Compound	Symmetry	System	Functional	Remark	Result
wurtzite GaN	P63mc	biaxial ε∥ = +0.75%, (0001) plane	PBEsol	doubtful	strain normal to the (0001) plane -0.384 %
NaCl-type SrTe	-	under 1 GPa pressure	r2SCAN	-	volume 36.7 Å³ per atom